Calculated properties

## VWO$_{5}$ (Pmc2$_{1}$, no. 26)
PBEsol results
density of states within about 0.4 eV of the Fermi energy: 0.328 states/eV per atom

## ZrTa5C6 (P-3m1), +2% uniaxial strain along [11-20]
r2SCAN+SOC results
density of states within about 0.4 eV of the Fermi energy: 0.288 states/eV per atom

## ordered Hf$_{0.125}$Ti$_{0.875}$Si (Pm, no. 6)
PBE results
density of states within about 0.4 eV of the Fermi energy: 0.404 states/eV per atom

## Ag$_{3}$Cu$_{3}$Sn$_{2}$ (Pm, no. 6), uniaxially strained by +1.6% along [001]
PBEsol results
density of states within about 0.4 eV of the Fermi energy: 0.261 states/eV per atom
E(ε) − E(0): 0.974 meV/atom
σ (uniaxial, tension positive): 1.136 GPa

## Hf2TiNb4N7 (Imm2), +2.25% shear strain between [100] and [001]
PBEsol results
density of states within about 0.4 eV of the Fermi energy: 0.417 states/eV per atom
E(ε) − E(0): 4.244 meV/atom
shearing stress: 5.704 GPa

## Hf2W2AlC3 (P-3m1)
PBE results
density of states within about 0.4 eV of the Fermi energy: 0.337 states/eV per atom

## CoWP (Pnma), -1.5% biaxial strain in the (001) plane
WC results
density of states within about 0.4 eV of the Fermi energy: 0.634 states/eV per atom
E(ε) − E(0): 8.245 meV/atom
average in-plane normal stress (+ tensile, − compressive): -7.428 GPa

## Ta$_{5}$Nb$_{2}$Ru$_{7}$ (P4/mmm, no. 123), (001) biaxial strain, ε$_{∥}$ = +4.5%, ε$_{⊥}$ = 0
PBEsol results
density of states within about 0.4 eV of the Fermi energy: 0.940 states/eV per atom
average in-plane normal stress (+ tensile, − compressive): 19.45 GPa

## Nb2WMoO8 (Pmmm)
PBEsol results
density of states within about 0.4 eV of the Fermi energy: 0.463 states/eV per atom

## FeNiB$_{2}$ (I4$_{1}$md, no. 109)
MS2 results
density of states within about 0.4 eV of the Fermi energy: 0.356 states/eV per atom
electron spin polarization in an energy window around E$_{F}$: -1.97 %
maximum local spin moment: 1.168 Bohr magnetons

## Ru2Cl3Br3 (#6), -0.5% (001) biaxial strain
r2SCAN+D3(BJ)-ATM results
remark: doubtful
density of states within about 0.4 eV of the Fermi energy: 0.540 states/eV per atom

## Pd$_{4}$Au$_{3}$Ag$_{2}$In$_{3}$ (P$\bar{3}$m1, no. 164)
MS2 results
density of states within about 0.4 eV of the Fermi energy: 0.337 states/eV per atom

## HfWTi$_{2}$O$_{8}$ (Pm, no. 6), +1% equibiaxial strain in (001)
PBE results
remark: doubtful
density of states within about 0.4 eV of the Fermi energy: 0.431 states/eV per atom

## MoTa$_{2}$VO$_{8}$ (Cm, no. 8)
rev-vdW-DF2 results
density of states within about 0.4 eV of the Fermi energy: 0.330 states/eV per atom
electron spin polarization in an energy window around E$_{F}$: -0.56 %
maximum local spin moment: 1.955 Bohr magnetons

## Nb$_{2}$MoRu$_{9}$ (P4/mmm, no. 123), -4.5% equibiaxial strain in (110)
PBE results
density of states within about 0.4 eV of the Fermi energy: 1.003 states/eV per atom
E(ε) − E(0): 114.3 meV/atom
average in-plane normal stress (+ tensile, − compressive): -28.60 GPa

## Ta$_{5}$Ge$_{3}$ (I4/mcm, no. 140), uniaxially strained by +0.5% along [110]
PBE results
density of states within about 0.4 eV of the Fermi energy: 0.387 states/eV per atom
E(ε) − E(0): 0.362 meV/atom
σ (uniaxial, tension positive): 1.343 GPa

## ordered PtS$_{0.75}$Se$_{1.25}$ (P3m1, no. 156), applied [0001]–[1$\bar{1}$00] shear of +3%
optB88-vdW results
density of states within about 0.4 eV of the Fermi energy: 0.180 states/eV per atom
E(ε) − E(0): 1.292 meV/atom
shearing stress: 0.636 GPa

## WMoRuO$_{9}$ (P4mm, no. 99)
TPSS results
remark: doubtful
density of states within about 0.4 eV of the Fermi energy: 0.329 states/eV per atom

## ordered Ta$_{0.25}$Nb$_{0.75}$S$_{2}$ (P2/m, no. 10), -1.5% equibiaxial strain in (001)
PBEsol results
density of states within about 0.4 eV of the Fermi energy: 0.548 states/eV per atom
E(ε) − E(0): 4.852 meV/atom
average in-plane normal stress (+ tensile, − compressive): -2.708 GPa

## CoAl (R$\bar{3}$m, no. 166), (10$\bar{1}$1)-layered antiferromagnetic order
LDA results
density of states within about 0.4 eV of the Fermi energy: 1.088 states/eV per atom
maximum local spin moment: 0.001 Bohr magnetons

## CsBiRe$_{2}$O$_{8}$ (P$\bar{3}$m1, no. 164), (0001) biaxial strain, ε$_{∥}$ = +3%, ε$_{⊥}$ = 0
PBEsol results
density of states within about 0.4 eV of the Fermi energy: 0.500 states/eV per atom
E(ε) − E(0): 6.302 meV/atom
average in-plane normal stress (+ tensile, − compressive): 1.691 GPa

## HfZr$_{2}$NbO$_{8}$ (Pmm2, no. 25)
LDA results
remark: doubtful
density of states within about 0.4 eV of the Fermi energy: 0.258 states/eV per atom

## PtNi$_{3}$ (R$\bar{3}$m, no. 166), treated as non-magnetic
PBEsol results
remark: doubtful
density of states within about 0.4 eV of the Fermi energy: 1.996 states/eV per atom

## RuCoIrPtSi$_{8}$ (Pmm2, no. 25), +1.2% equibiaxial strain in (001)
PBE results
density of states within about 0.4 eV of the Fermi energy: 0.333 states/eV per atom